First-principles data

Compound	Case	Functional	Remark	Result
non-crystalline HfO2 with 6.7 surface OH groups per square nanometer	reaction C2H5S2* + H* → ethanedithiol at a full inhibitor layer of 1,2-ethanedithiol (bound by ethanedithiol + OH* → C2H5S2* + H2O; 3.3 per nm²), 1.19 nm² supercell	transition-state theory on r2SCAN+rVV10	this method missed its lab check on layers' densities and losses; one patch of a glass that a learned potential made; the loss may only thin the layer	log10 of the net rate per site in s⁻¹, ignoring competing reactions (150 °C) -2.0; log10 of the net rate per site in s⁻¹, ignoring competing reactions (250 °C) 1.8; log10 of the net rate per site in s⁻¹, ignoring competing reactions (350 °C) 4.4; log10 of the net rate per site in s⁻¹, ignoring competing reactions (450 °C) 6.3
bare Cu(111) surface	reaction NiCp2 → C10H9Ni* + H* (by C-H scission; NiCp2 = bis(cyclopentadienyl)nickel) at a full inhibitor layer of aniline (bound by aniline → C6H6N* + ½ H2; 5.4 per nm²), less one molecule per cell,, 1.48 nm² periodic slab, gas held at 10 Pa	transition-state theory on rev-vdW-DF2//r2SCAN+rVV10	not checked against measurements; assumes that the H is carried off; with estimated vibrations	log10 of the net rate per site in s⁻¹, ignoring competing reactions (150 °C) -30.0; log10 of the net rate per site in s⁻¹, ignoring competing reactions (250 °C) -24.2; log10 of the net rate per site in s⁻¹, ignoring competing reactions (350 °C) -20.2